Ba2MgZn3Ga4 [#115], neutral Ba interstitial, calculated in a cell of 30 atoms; DFT-r2SCAN; density of states N(E) averaged over approximately EF ± 0.4 eV 0.407 states/eV per atom